Computed values

In in Fm-3m, (111) surface, 10.7 Å film | r²SCAN+D4 | electron work function: 3.81 eV [experiment: In (tetragonal, In type, I4/mmm): work function 4.08 eV]
VPtNi (110) in #47, t_film = 8.5 Å | DFT (r2SCAN) | electron work function: 5.10 eV
NiCuAl (110) in #107, t_film = 10.3 Å | DFT (r2SCAN) | electron work function: 4.88 eV
NbWS3Se in Cm, sheet, 2 layers | PBE+D3(BJ) (remark: doubtful) | electron work function: 5.58 eV
ordered Hf0.5Ti0.5Se2 in #12, sheet, 2 ML | DFT-LDA | electron work function: 5.59 eV
Ti2CN (11-20) in #166, t_film = 7.6 Å | vdW-DF | electron work function: 3.42 eV
ordered Zr0.5Ti0.5N (110) in #123, t_film = 8.9 Å | DFT (PBE) | electron work function: 2.29 eV
B20 AuBe (001), t_film = 9.3 Å | DFT (PBE) | electron work function: 4.22 eV